{"formula": "TiRu2IrAl2", "sg": "Cmmm", "xc": "optB88-vdW", "lowest optical phonon at the zone centre (negative if imaginary) [cm⁻¹]": 113.5}
{"formula": "tetragonal CuAgZnPd", "sg": "P4mm, no. 99", "xc": "MS-PBEl", "density of states within about 0.2 eV of the Fermi level [states/eV per atom]": 0.333, "mean Fermi velocity [10⁵ m/s]": 7.763}
{"formula": "tetragonal ordered Ba0.5Ca0.5WO4", "sg": "I-4m2, no. 119", "xc": "HSE06", "remark": "without LO-TO splitting", "highest zone-center phonon [cm⁻¹]": 1002}
{"formula": "trigonal BaSi2", "sg": "P-3m1", "case": "-0.75% biaxial strain in the (0001) plane", "xc": "PBEsol", "density of states within about 0.2 eV of the Fermi level [states/eV per atom]": 0.354, "mean Fermi velocity [10⁵ m/s]": 5.963, "Drude plasma energy (mean over directions) [eV]": 4.032, "Drude plasma energy (in the basal plane) [eV]": 4.297, "Drude plasma energy (along c) [eV]": 3.442, "resistivity times mean free path, ρλ (mean over directions) [10⁻¹⁶ Ω m²]": 21.14}